Calculations on Lu₂TeSeH₂ in P6̄m2 (superlattice period 1 + 1) with PBEsol yield an effective mass of electrons of 0.22 m_e.
With PBEsol, we obtain for H₄PbNCl₃ in R3 an effective mass of electrons of 0.52 m_e.
With r2SCAN, we obtain for RbMg4Sb3 in P4/mmm an effective mass of electrons of 0.37 m_e.
With optB86b-vdW+U, we obtain for Zn₂GaPN₄ in I4̄ an effective mass of electrons of 0.30 m_e.
Calculations on RbBrF2 in R-3m with vdW-DF-cx yield an effective mass of electrons of 1.10 m_e.
Calculations on Rb₃K₃OTe₂ in Fmm2 with r2SCAN yield an effective mass of electrons of 0.33 m_e.
Calculations on CsGeO6I in P312 with r2SCAN yield an effective mass of electrons of 0.62 m_e.
With r²SCAN+rVV10, we obtain for ordered In₀.₆Ga₀.₂Al₀.₂P in R3m an effective mass of electrons of 0.13 m_e.
Calculations on YSc₃In₂N₆ in P2/m with r2SCAN yield an effective mass of electrons of 0.32 m_e.
With MS0, we obtain for ordered CsSbSe₀.₅Te₁.₅ in P1 an effective mass of electrons of 0.72 m_e.
With HISS, we obtain for SbGa₂Al₃As₆ in P3m1 (remark: doubtful: the gap is so narrow that the bands may be inverted) an effective mass of electrons of 0.64 m_e.
Calculations on BeZnS₂ in Pmc2₁ with optB88-vdW (remark: doubtful) yield an effective mass of electrons of 0.27 m_e.
With optB88-vdW, we obtain for Zr4Rh4Bi3Sb in P-43m an effective mass of electrons of 1.65 m_e.
With mTASK, we obtain for ordered BeZn₀.₅Hg₀.₅Se₂ in I4̄ an effective mass of electrons of 0.26 m_e.
With MS1, we obtain for CsYIn₂Br₃Cl₃ in P1 (remark: doubtful) an effective mass of electrons of 1.05 m_e.
With HSE06, we obtain for ScNbO₄ in C2/c an effective mass of electrons of 1.51 m_e.